Computed values

Within r2SCAN meta-GGA, an O atom (bonded to 1 In, 1 Ga and 1 Zn; 3.79 Å from the defect) at an O vacancy holding one H (charge -1; as H on metal; the missing O was bonded to 2 In and 2 Zn; nearest metals Zn at 2.1 Å, In at 2.2 Å, In at 2.3 Å, Zn at 2.3 Å and Ga at 3.4 Å) in amorphous InGaZnO4 of low density (5.24 g/cm³) (remark: not checked against measurements; a learned potential made the glass; it may ionize in a larger cell; metals trap two of the electrons, and in HSE06 such forms are almost never as stable as charge +1; without the cell's charged background, about 0.2 eV higher per unit of positive charge; with the core hole its sign may differ) is found to have an O 1s binding energy shift in the initial-state approximation, relative to the O mean in the pristine film of -0.10 eV and an O 1s binding energy shift without final-state effects, relative to the same atom in the absence of the defect of -0.14 eV.